## amorphous Al2O3 with 7.2 OH per 100 Å² of surface, MoOCl4 adsorbed on a full inhibitor layer of ethanol (bound by EtOH + OH* → C2H5O* + H2O; 5.4 per nm²), 1.11 nm² supercell
HSE06-D3(BJ)//r2SCAN+rVV10 results
remark: not checked against measurements; one patch of a glass that a learned potential made; the slab has a lower form
molecular ΔE_ads (negative for binding): -0.52 eV

## amorphous Ta2O5 with 4.7 OH per 100 Å² of surface, bis(ethylcyclopentadienyl)ruthenium adsorbed on a full inhibitor layer of (dimethylamino)trimethylsilane (bound by SiMe3(NMe2) + H* → SiC3H9* + C2H7N; 3.9 per nm²), less one molecule per cell,, 1.27 nm² supercell
rev-vdW-DF2//r2SCAN+rVV10 results
remark: not checked against measurements; crowded by its periodic images; one patch of a glass that a learned potential made; the slab has a lower form
molecular ΔE_ads (negative for binding): -0.70 eV

## Cu(111) (clean surface), pyridine adsorbed, 0.88 nm² supercell
rev-vdW-DF2//r2SCAN+rVV10 results
remark: this method missed its lab check on desorption
molecular ΔE_ads (negative for binding): -0.78 eV

## bare Ru(0001), (cyclopentadienyl)tris(dimethylamido)hafnium adsorbed on a full inhibitor layer of 1,3-dimethylimidazol-2-ylidene (bound by IMe → C5H7N2* + ½ H2; 3.8 per nm²), less one molecule per cell,, 1.57 nm² cell
r2SCAN+rVV10 results
remark: not checked against measurements
molecular ΔE_ads (negative for binding): -1.15 eV

## bare TiN(100) surface, MoCl5 adsorbed on a full inhibitor layer of butanethiol (bound by BuSH → C4H9S* + ½ H2; 5.6 per nm²), less one molecule per cell,, 1.78 nm² supercell
rev-vdW-DF2//r2SCAN+rVV10 results
remark: not checked against measurements; the adsorbed precursor is ionized, so this holds only at about one per cell; the reference layer relaxed to a lower form
molecular ΔE_ads (negative for binding): -0.91 eV

## W(110) (clean surface), H2O adsorbed on a full inhibitor layer of methanesulfonic acid (bound by MeSO3H → CH3SO3* + ½ H2; 6.1 per nm²), 1.48 nm² supercell
rev-vdW-DF2//r2SCAN+rVV10 results
remark: r2SCAN+rVV10 missed its lab check on layers' densities and losses; includes a rearrangement of the surface
molecular ΔE_ads (negative for binding): -1.39 eV

## methylated amorphous SiO2 (a model of SiOCH), with 2.8 Si-CH3 and 1.4 OH per nm², carrying the product of Ru(chd)(CO)3 → Ru(chd)(CO)2* + CO, H2 adsorbed, 1.45 nm² supercell
optB88-vdW//r2SCAN+rVV10 results
remark: not checked against measurements; one patch of a glass that a learned potential made; the slab may have a lower form
molecular ΔE_ads (negative for binding): -0.12 eV

## amorphous HfO2 with 6.7 OH per 100 Å² of surface, HfCl4 adsorbed on a full inhibitor layer of trimethoxy(phenyl)silane (bound by SiPh(OMe)3 + H* → SiC8H11O2* + CH4O; 2.5 per nm²), less one molecule per cell,, 1.19 nm² supercell
ωB97M-V//r2SCAN+rVV10 results
remark: not checked against measurements; includes a rearrangement of the surface; one patch of a glass that a learned potential made; the reference layer relaxed to a lower form
molecular ΔE_ads (negative for binding): -2.80 eV

## amorphous Si3N4 slab terminated by F (4.3 per nm²) and NH (4.3 per nm²), HfCl4 adsorbed, 1.16 nm² supercell
ωB97M-V//r2SCAN+rVV10 results
remark: not checked against measurements; one patch of a glass that a learned potential made; the slab has a lower form
molecular ΔE_ads (negative for binding): -1.08 eV

## amorphous TiO2 with 4.1 OH per nm², tetrakis(dimethylamido)hafnium adsorbed on a full inhibitor layer of butylphosphonic acid (bound by BuPO3H2 + OH* → PC4H10O3* + H2O; 3.4 per nm²), less one molecule per cell,, 1.46 nm² cell
HSE06-D3(BJ)//r2SCAN+rVV10 results
remark: not checked against measurements; a better pose may have been missed; one patch of a glass that a learned potential made; the adsorbed precursor has a lower state, perhaps behind a barrier; the reference layer relaxed to a lower form
molecular ΔE_ads (negative for binding): -0.70 eV

## amorphous WO3 surface bearing 4.1 OH groups per square nanometer, a model of the native oxide on W metal, bis(ethylcyclopentadienyl)ruthenium adsorbed on a full inhibitor layer of (dimethylamino)trimethylsilane (bound by SiMe3(NMe2) + H* → SiC3H9* + C2H7N; 2.7 per nm²), less one molecule per cell,, 1.46 nm² supercell
r2SCAN+rVV10 results
remark: not checked against measurements; one patch of a glass that a learned potential made
molecular ΔE_ads (negative for binding): -0.90 eV

## wurtzite CoO(0001) with 5.7 bridging OH per nm² (a model of native cobalt oxide), tetrakis(dimethylamido)hafnium adsorbed on a full inhibitor layer of acetic acid (bound by AcOH + OH* → C2H3O2* + H2O; 5.7 per nm²), less one molecule per cell,, 1.40 nm² supercell
optB88-vdW//r2SCAN+rVV10 results
remark: not checked against measurements; this method nearly closes the oxide's gap
molecular ΔE_ads (negative for binding): -1.06 eV

## Mo(110) (clean surface), ethanol adsorbed, 1.12 nm² supercell
RPBE//r2SCAN+rVV10 results
remark: not checked against measurements
molecular ΔE_ads (negative for binding): -0.14 eV

## AlN(0001) surface terminated by NH2 on three quarters of the top Al and by NH3 on the remaining quarter, MoOF4 adsorbed, 1.00 nm² supercell
optB88-vdW//r2SCAN+rVV10 results
remark: not checked against measurements; includes a surface proton's move; the polar slab has an unscreened field
molecular ΔE_ads (negative for binding): -1.03 eV

## bare C54-TiSi2(001) slab, tricarbonyl(trimethylenemethane)ruthenium adsorbed, 1.57 nm² supercell
optB88-vdW//r2SCAN+rVV10 results
remark: not checked against measurements; the slab has a lower form
molecular ΔE_ads (negative for binding): -2.64 eV

## bare Pt(111), MoO2Cl2 adsorbed on a full inhibitor layer of bis(dimethylamino)dimethylsilane (bound by SiMe2(NMe2)2 → SiC6H17N2* + ½ H2; 1.2 per nm²), 1.67 nm² cell
rev-vdW-DF2//r2SCAN+rVV10 results
remark: not checked against measurements
molecular ΔE_ads (negative for binding): -1.28 eV